Simulation summary

Formula, Case, Method, Remark, Result
an adlayer of atomic C on Co/Si-terminated CoSi2(110), 1.21 nm² cell, rev-vdW-DF2, "the surface itself rearranges; may be far too high, as forms that rebuild the surface were set aside", "work function of the adsorbate-covered surface at 7.4 per nm² 5.02 eV; Δq_Bader per adsorbate (mean, negative for electron gain) at 7.4 nm⁻² -1.99 e; work function of the adsorbate-covered surface at 8.2 per nm² 5.31 eV; Δq_Bader per adsorbate (mean, negative for electron gain) at 8.2 nm⁻² -2.13 e"
clean Si(001)-2×1, "reaction GeH3SiH3(g) → GeH2SiH3* + H* (dissociative adsorption) at the two atoms of one dimer (bare Si and bare Si), 2.36 nm² cell", transition-state theory on r²SCAN+rVV10, this method missed its lab check on barriers, common logarithm of the reaction rate in s⁻¹ per open site under 1 Torr of reactant gas at 400 °C 4.4; common logarithm of the reaction rate in s⁻¹ per open site under 1 Torr of reactant gas at 600 °C 3.7; common logarithm of the reaction rate in s⁻¹ per open site under 1 Torr of reactant gas at 800 °C 3.4; common logarithm of the reaction rate in s⁻¹ per open site under 1 Torr of reactant gas at 1000 °C 3.2; log10(kf/s⁻¹) at 400 °C starting from the adsorbed pre-reaction complex 10.5; log10(kf/s⁻¹) at 600 °C starting from the adsorbed pre-reaction complex 11.0